Crystal; Theory; Remark; Common logarithm of the gas-phase rate coefficient in s⁻¹ at 300 °C, N2 pressure 100 Pa
the gas-phase reaction SiI3OCH(CH3)2 → CH3CHCH2 + SiI3OH; transition-state theory on PBE0-D3(BJ) with Lindemann falloff; the same calculation in ωB97M-V missed its lab check on main-group rates; -5.4